Simulation summary

K2TlVSe4 (I-42m), (001) surface, 7.6 Å film / HSE06 hybrid DFT / E_surf 0.13 J/m2